First-principles data

formula  space group  functional  remark  result
tetragonal GeBiSbTe4  I-4m2, No. 119  PBEsol  -  calculated density 6.893 g/cm^3; avg. NN distance rNN 2.990 Å; a-axis length 6.078 Å; c lattice constant 11.92 Å; mean distance between the Te site and its first-shell neighbors 3.035 Å
hexagonal Ru3YSi2  P6/mmm, No. 191  PBEsol  doubtful  electronic density of states near the Fermi level (within about 0.2 eV) 0.794 states/eV per atom